Calculated properties

Q: What does DD-r²SCAN give for an oxygen vacancy defect neighboring calcium at the hafnium position (VO–CaHf) in monoclinic hafnium(IV) oxide (space group P2_1/c, #14) (O site surrounded by 3 Hf atoms averaging 2.08 Å away, m_tot(q = +2) = 0 μB, m_tot(q = +1) = 1 μB, q = +1 not in its ground-state configuration) (remark: one charge is never the lowest (negative U))?
A: The mass-weighted displacement ΔQ between the charge states (+2/+1) is 3.48 amu^½ Å and the largest displacement of an atom between the charge states (+2/+1) is 0.17 Å.

Task: estimate the HSE06 hybrid DFT result for molybdenum at the indium position neighboring gallium at the indium position (MoIn–GaIn) in bixbyite diindium trioxide (space group Ia-3, #206) (charge-state-specific ground-state geometry) (remark: its two charges lie on unlike sites or axes; not checked against measurements).
Answer: transition level above valence band (+3/+2) 1.63 eV

Q: What does HSE06 on r²SCAN geometries give for an In atom (bonded to 5 O; 3.86 Å from the defect) at an O vacancy (charge +2; the missing O was bonded to 3 In and 1 Ga; nearest metals In at 2.4 Å, In at 2.5 Å, Ga at 2.6 Å, In at 2.8 Å and Zn at 3.4 Å) in a-InGaZnO (In:Ga:Zn = 5:1:6) (remark: such values missed their lab check, which had only other elements; a learned potential made the glass; the sign means little, as η is near 1)?
A: The quadrupole coupling C_Q of ¹¹⁵In is -261 MHz.

Q: What does HSE06 on r²SCAN geometries give for CdTe (F-43m) with Al on 3.12% of the Cd sites (4.5×10²⁰ cm⁻³) (periodic array of neutral dopants, at the undoped r2SCAN+rVV10 lattice, no spin-orbit coupling) (remark: not checked against measurements)?
A: The dopant scattering potential for electrons (rms matrix element times cell volume, between states 0.48 Å⁻¹ apart and 1.21 eV from the band edge) is 92 eV Å³.

Q: What does HISS + one-dimensional multiphonon theory with HSE06 coupling give for substitutional tellurium neighboring substitutional antimony (TeSi–SbSi) in elemental silicon (spin state with total moment 0 μB for defect charge +1 and 1 μB for defect charge 0) (remark: it has rearranged away from the named sites; depends on the cell's size; from an extrapolated curve; near or past the s-wave limit, so it only shows fast capture; such values missed their lab check badly, and real capture can be far faster)?
A: The direct multiphonon capture cross-section at 300 K (electron capture at charge +1) is 2.8e-13 cm².

Q: What does harmonic transition-state theory on r²SCAN+rVV10//rev-vdW-DF2 give for the reaction Rh(cyclo[CCH2CH2CHCHCH2CH2CH])(EtCp)* → Rh(EtCp)* + cyclo[CCH2CH2CHCHCH2CH2CH]* on Rh(100) (remark: the same calculation in rev-vdW-DF2 missed its lab check on barriers; an adsorbate's ring lies on the surface, and has nearly left its metal; a much lower path may exist; DFT didn't follow the whole path; the saddle is mainly another motion than the bond's breaking)?
A: The log10 of the forward rate constant in s⁻¹ (200 °C) is -5.1, the log10 of the forward rate constant in s⁻¹ (300 °C) is -1.9 and the log10 of the forward rate constant in s⁻¹ (400 °C) is 0.4.

Q: What does r²SCAN+rVV10 give for one C atom on a free-standing trigonal prismatic (1H) WSe2 monolayer with one top-plane Se atom removed (where it lands from above)?
A: The height above the sheet's mid-plane is 0.79 Å, the Bader charge of C is -1.04 e, the magnetic moment in the PAW sphere of C is 0.00 μB, the shortest distance from the guest C to the sheet's W is 2.02 Å, the largest displacement of an atom of the sheet is 0.08 Å and the net spin moment is 0.00 μB.

Q: What does HSE06 hybrid DFT give for tellurium at the phosphorus position neighboring silicon at the gallium position (TeP–SiGa) in gallium monophosphide (charge +1, spin 1/2, about C3v symmetry, nucleus: Te with 3 Ga at 2.64 Å and 1 Si at 2.87 Å, part of the defect, 2.87 Å from the atom with the most spin) (remark: this charge is never the stable one)?
A: The net spin on the atom (in its Voronoi cell) is 0.037 electrons, the net s spin on the atom (in its PAW sphere) is 0.016 electrons, the net p spin on the atom (in its PAW sphere) is 0.016 electrons and the net d spin on the atom (in its PAW sphere) is 0.002 electrons.

Q: What does RPBE on r²SCAN+rVV10 geometries give for a zero-bias junction of FE Hf0.5Zr0.5O2(001) (Pca2_1) with O-terminated RuO2(100) on both sides (8 cation planes thick, ordered alloy, rutile RuO2 strained to fit the film, abrupt single-domain model, polarization counted from cubic fluorite, with 1/2 O removed and 1/2 N added for each outermost cation at its top interface, polarized toward the top interface) (remark: not checked against measurements; an electrode reconstructed; the film became distorted at an interface)?
A: The out-of-plane electric field in the film (negative if it opposes the polarization) is -9.5 MV/cm.

Task: estimate the optB86b-vdW on r²SCAN geometries result for hafnium at the aluminum position (HfAl) in cubic OsAl (space group Pm-3m, #221) (chemical-potential range limited by precipitation of the pure elements or by vacancies forming spontaneously, without other compounds as competing phases) (remark: not checked against measurements).
Answer: solution energy (Os-rich, Hf from bulk Hf) -1.19 eV and solution energy (Al-rich, Hf from bulk Hf) -0.45 eV

Q: What does r²SCAN+rVV10 give for the band of the symmetric Ru-N stretch of NH bonded to three Ru (one mode per cell) at the reacting site after the step NH2* → NH* + H* (earlier: NH2 is adsorbed alone) on bare Ru(0001) (1.0 nm² cell) (remark: the product may have lower forms)?
A: The mean length of the stretching bonds is 2.007 Å and the Cartesian force constant between the bond's two atoms (along the bond) is 10.1 eV/Å².

Q: What does r2SCAN meta-GGA give for the hydrogen interstitial neighboring yttrium at the lanthanum position (H(i)–Y(La)) in A-type lanthanum sesquioxide (charge-state-specific ground-state geometry) (remark: not checked against measurements)?
A: The relaxation volume (charge +1, Fermi level at the valence band top) is -1.0 Å³, the relaxation volume (charge +1, Fermi level at the conduction band bottom) is -0.7 Å³, the slope of the formation energy with tensile biaxial strain in the (001) plane (charge +1, Fermi level at the valence band top) is 22 meV/%, the slope of the formation energy with tensile strain under uniaxial stress along [100] (charge +1, Fermi level at the valence band top, minimum over orientations) is -29 meV/% and the slope of the formation energy with tensile strain under uniaxial stress along [100] (charge +1, Fermi level at the valence band top, maximum over orientations) is 29 meV/%.

Task: estimate the r2SCAN meta-GGA result for an In atom (with a share of the trapped electrons; neighbours O at 2.06, 2.13, 2.15 and 2.45 Å; nearest metal Ga at 2.82 Å; 1.82 Å from the defect) at an O vacancy (charge 0; the missing O was bonded to 2 In and 2 Ga; nearest metals Ga at 1.5 Å, In at 1.8 Å, In at 2.2 Å, Ga at 2.5 Å and Ga at 3.7 Å) in amorphous In-Ga oxide (In:Ga = 1:2) (remark: a learned potential made the glass).
Answer: gain of s electrons in the atom's sphere (relative to the same atom without the defect) 0.06

Task: estimate the LAK with a full core hole on r²SCAN geometries result for an O atom (of a hydroxyl; neighbours Zn at 1.98 Å (which has 4 O), Zn at 2.12 Å (5 O), In at 2.21 Å (6 O); H at 1.026 Å; 1.03 Å from the defect) at interstitial H (charge +1; as a hydroxyl; nearest metals Zn at 2.5 Å, Zn at 2.5 Å, In at 2.7 Å, In at 2.7 Å and In at 2.8 Å) in indium zinc oxide (amorphous, 5 In per 1 Zn) (convolved with a 1 eV broadening function, energies calibrated on the observed peak of ZnO) (remark: not checked against measurements; a learned potential made the glass).
Answer: peak cross-section of the O K-edge absorption (the only peak) 1.25 Mb

Q: What does PBEsol on HSE06 geometries give for Mn on Si's site in Si2N2O (space group Cmc21) (charge -2, spin 5/2, about C1 symmetry, nucleus: Mn with 1 O at 1.92 Å and 3 N at 1.99 to 2.02 Å, part of the defect and with the most spin)?
A: The net spin on the atom (in its Voronoi cell) is 4.348 electrons.

Task: estimate the DFT (PBEsol) result for a 4-atom tungsten cluster on the bare (110) surface of rutile TiO2 (minimum-energy configuration found, non-reacted with the surface) (remark: the same calculation in r2SCAN+rVV10 missed its lab check; rests on an intact structure that is metastable against reacting with the surface; depends on the slab's thickness).
Answer: binding energy per atom against isolated adatoms (positive if bound) 1.79 eV, energy to detach one atom as an isolated adatom 3.13 eV and energy to split into adsorbed clusters of 2 and 2 atoms 3.29 eV

Q: What does harmonic transition-state theory on rev-vdW-DF2 give for the surface reaction CH3CH2NHCH3_ads → CH3CHNHCH3_ads + H_ads on CoSi2(110), Co/Si termination (remark: this method missed its lab check on barriers)?
A: The log10 of the forward rate constant in s⁻¹ (200 °C) is 4.1, the log10 of the forward rate constant in s⁻¹ (300 °C) is 5.6, the log10 of the forward rate constant in s⁻¹ (400 °C) is 6.6, the log10 of the backward rate constant in s⁻¹ (300 °C, per site at unit coverages) is 4.3 and the log10 of the reaction probability per collision from the gas (300 °C) is -1.7.

Q: What does r²SCAN molecular dynamics give for one impact of a neutral 25 eV H atom on structurally rearranged model of a-Si3N4 with F and NH species (vertical incidence, aimed 0.1 Å from the highest Si, line passing 0.69 Å from an F at z = +0.6 Å and 0.10 Å from an Si at z = −0.8 Å (z up from the top), slab 0 K, depth below the host's top atom, negative above) (remark: one trajectory, not a mean; a learned potential made the glass)?
A: The kinetic energy of the projectile (at 0.1 fs) is 25.01 eV, the kinetic energy of the projectile (at 1 fs) is 24.97 eV, the kinetic energy of the projectile (at 2 fs) is 24.64 eV, the kinetic energy of the projectile (at 2.9 fs) is 23.17 eV, the kinetic energy of the projectile (at 3.9 fs) is 19.54 eV and the kinetic energy of the projectile (at 4.9 fs) is 18.07 eV.

Task: estimate the r²SCAN with HSE06 band edges result for platinum at the aluminum position (PtAl) in monoclinic ordered In0.125Al0.875N (space group Cm, #8) (ordered alloy, Wyckoff position 2a, coordinated by 4 N at an average distance of 1.91 Å, chemical potentials referenced to the elemental phases) (remark: not checked against measurements).
Answer: formation energy with Fermi level in mid gap 7.43 eV and most stable charge with Fermi level in mid gap 0.00 e

Task: estimate the HSE06 on r²SCAN geometries result for a single interstitial Co atom in a-HfAl2O5 (net charge +3, Fermi energy at midgap, cell average over ground-state sites) (remark: not checked against measurements; a learned potential made the glass).
Answer: solution energy (against a free Co atom) -2.31 eV

Task: estimate the r2SCAN meta-GGA result for La–Sc co-doped polar o-phase ZrO2 (Pca2_1) with La on 6.25% and Sc on 6.25% of cation sites, compensated by vacancies on 3.12% of O sites (fully relaxed, single Zr28La2Sc2O62 SQS) (remark: not checked against measurements; a more distorted form of the stress-free polar phase is lower).
Answer: mean optical permittivity 4.92

Task: estimate the r²SCAN+rVV10 result for an S vacancy near the interface of amorphous SiO2 on monolayer MoS2 (1.5 Å into the monolayer MoS2 from interface 1, at a site bonded to 3 Mo, Fermi level at the VBM of monolayer MoS2, against orthorhombic S8) (remark: one site in one model; not checked against measurements).
Answer: formation energy (charge 0) 3.01 eV

Q: What does RPBE//r²SCAN+rVV10 give for the reaction YCl3* + TMEDA(g) → YCl3(TMEDA)* (TMEDA = tetramethylethylenediamine) at a top Y atom (originally bonded to 5 O) on clean (111) surface of bixbyite Y2O3 (surface unit cell of 1.94 nm²) (remark: not checked against measurements; a state may be metastable)?
A: The reaction energy of the ligand's uptake is 0.46 eV.

Task: estimate the HSE06 on r²SCAN geometries result for an O atom (bonded to 4 Zn at 1.97 to 2.14 Å) in amorphous Ga-Zn oxide (Ga:Zn = 1:5) (defect-free, quenched sample 5) (remark: such values missed their lab check; a learned potential made the glass).
Answer: quadrupole coupling C_Q of ¹⁷O -1.78 MHz